Within MACE-MPA-0 (machine-learned potential), the (11-20) surface of CoPt2Cu2 (R3m) (4.0 Å film) is found to have a surface energy γ of 1.86 J/m2.

a (110)-oriented Fe3 Ni1 Pt2 surface (P4/mmm) (11.2 Å thick) was studied in PBEsol, where its surface energy γ equals 2.48 J/m2.

Within r2SCAN+rVV10, a (100)-oriented dinickel silicide surface (P4/nmm) (15.3 Å thick) is found to have a surface energy γ of 2.30 J/m2.

Within Stillinger-Weber (force field), a (100)-oriented S5 Se1 Zn6 surface (C2) (11.5 Å thick) is found to have a surface energy γ of 1.16 J/m2.

a (0001)-oriented gold surface (R-3m) (7.1 Å thick) was studied in rev-vdW-DF2 (remark: doubtful: it includes the strain energy of another functional's geometry), where its surface energy γ equals 1.05 J/m2. In the lab, Au (fcc, Fm-3m) shows a mean surface energy of 1.4 J/m² (solid surface tension).

Within PET-MAD-S 1.6 (machine-learned potential), a (001)-oriented Cu2 In5 Sr1 surface (C2/m) (8.1 Å thick) is found to have a surface energy γ of 0.73 J/m2.

a (010)-oriented Ru3 Ta1 Ti2 surface (Cmmm) (13.0 Å thick) was studied in vdW-DF3-opt1 (remark: doubtful: it includes the strain energy of another functional's geometry), where its surface energy γ equals 2.66 J/m2.

Within r2SCAN, a (0001)-oriented Au2 Sn3 surface (P6₃/mmc) (13.1 Å thick) is found to have a surface energy γ of 0.54 J/m2.